compound, symmetry, system, method, remark, result
Pd3ScMg2, P4/mmm, +1.5% uniaxial strain along [110], DFT (PBEsol), -, density of states within about 0.2 eV of the Fermi energy 0.442 states/eV per atom; strain energy E_s 1.215 meV atom⁻¹; uniaxial stress (tension positive) 1.097 GPa
AlAuTi, Immm, -, BEEF-vdW, -, density of states within about 0.2 eV of the Fermi energy 0.901 states/eV per atom; energy per atom referenced to the F-43m structure -97.40 meV atom⁻¹
ordered Sr0.5Ca0.5AgAuSi2, C222, on the lattice of SrCaAg2Cu2Si4, r2SCAN meta-GGA, -, density of states within about 0.2 eV of the Fermi energy 0.249 states/eV per atom
Pt5W, P-62m, at 1.5 GPa, DFT (PBEsol), -, density of states within about 0.2 eV of the Fermi energy 1.074 states/eV per atom
eta-Sn4Au, Ccce, "+1.6% biaxial strain in the (001) plane, other dimensions held", r2SCAN+D3(BJ), -, density of states within about 0.2 eV of the Fermi energy 0.417 states/eV per atom; strain energy E_s 5.437 meV atom⁻¹; mean in-plane stress σ_∥ (positive = tensile) 2.127 GPa
Hf2S, P63/mmc, -2.4% biaxial strain in the (10-10) plane, DFT (PBEsol), -, density of states within about 0.2 eV of the Fermi energy 0.374 states/eV per atom; strain energy E_s 17.66 meV atom⁻¹; mean in-plane stress σ_∥ (positive = tensile) -6.365 GPa
Zr2GaSb3, P-4m2, -, OFR2, -, density of states within about 0.2 eV of the Fermi energy 0.350 states/eV per atom
SrCdZn, P4/nmm, -, AM05, -, density of states within about 0.2 eV of the Fermi energy 0.660 states/eV per atom
RuVMo4, P4/mmm, on the lattice of Nb4VRu, HSE06 hybrid DFT, -, density of states within about 0.2 eV of the Fermi energy 0.667 states/eV per atom
CuIr2W, I4/mmm, -, vdW-DF3-opt1, -, density of states within about 0.2 eV of the Fermi energy 0.430 states/eV per atom; average Fermi velocity 5.958 10⁵ m/s
NiB, Pnma, -, r2SCAN meta-GGA, -, density of states within about 0.2 eV of the Fermi energy 0.377 states/eV per atom
Ge2In2Te5, P-3m1, -, DFT-LDA, -, density of states within about 0.2 eV of the Fermi energy 0.268 states/eV per atom
HfNiSn, P63/mmc, -, r2SCAN meta-GGA, -, density of states within about 0.2 eV of the Fermi energy 0.818 states/eV per atom; directionally averaged bare plasma frequency 4.614 eV; intraband plasma energy for polarisation parallel to the basal plane 3.079 eV; Drude plasma frequency for light polarized along c 6.702 eV; (ρλ)_avg over directions 9.634 10⁻¹⁶ Ω m²; basal-plane resistivity scaling figure of merit (ρ_0λ) 26.38 10⁻¹⁶ Ω m²
CuV2Si, P4/mmm, on the lattice of V2CuAl, DFT (PBEsol), -, density of states within about 0.2 eV of the Fermi energy 0.569 states/eV per atom; directionally averaged bare plasma frequency 4.747 eV; intraband plasma energy for polarisation parallel to the basal plane 5.081 eV; Drude plasma frequency for light polarized along c 3.997 eV; (ρλ)_avg over directions 10.60 10⁻¹⁶ Ω m²; basal-plane resistivity scaling figure of merit (ρ_0λ) 9.281 10⁻¹⁶ Ω m²
Ru2Ta, P63/mmc, -, HISS+SOC, -, density of states within about 0.2 eV of the Fermi energy 0.539 states/eV per atom
AuBaGe, P63/mmc, -, r2SCAN meta-GGA, -, density of states within about 0.2 eV of the Fermi energy 0.781 states/eV per atom; directionally averaged bare plasma frequency 4.367 eV; intraband plasma energy for polarisation parallel to the basal plane 5.230 eV; Drude plasma frequency for light polarized along c 1.579 eV; (ρλ)_avg over directions 15.75 10⁻¹⁶ Ω m²; basal-plane resistivity scaling figure of merit (ρ_0λ) 11.50 10⁻¹⁶ Ω m²
GaBaSi, P-6m2, -, r2SCAN meta-GGA, -, density of states within about 0.2 eV of the Fermi energy 0.417 states/eV per atom; average Fermi velocity 5.118 10⁵ m/s; directionally averaged bare plasma frequency 3.488 eV; intraband plasma energy for polarisation parallel to the basal plane 3.964 eV; Drude plasma frequency for light polarized along c 2.252 eV; (ρλ)_avg over directions 22.95 10⁻¹⁶ Ω m²
TaTiP, Pmmn, on the lattice of TiVP, HSE03, -, density of states within about 0.2 eV of the Fermi energy 0.381 states/eV per atom
TaMoSiC3, P3m1, -, r2SCAN meta-GGA, -, density of states within about 0.2 eV of the Fermi energy 0.471 states/eV per atom
Si5C3, R3m, -, GFN1-xTB (tight binding), -, density of states within about 0.2 eV of the Fermi energy 0.134 states/eV per atom
RhV8, I4/mmm, "+2.4% uniaxial strain along [001], other dimensions held", r2SCAN meta-GGA, -, density of states within about 0.2 eV of the Fermi energy 1.114 states/eV per atom; strain energy E_s 6.752 meV atom⁻¹; uniaxial stress (tension positive) 7.139 GPa
BaAuIn2Ge, I4mm, -, DFT-LDA, -, density of states within about 0.2 eV of the Fermi energy 0.338 states/eV per atom
SnGe5, P3m1, at 1.5 GPa, DFT-LDA, -, density of states within about 0.2 eV of the Fermi energy 0.054 states/eV per atom
ZnLiRbF6, P312, -, HSE06 hybrid DFT, "doubtful: a missing or small moment may come from starting with too little spin, or none", density of states within about 0.2 eV of the Fermi energy 0.855 states/eV per atom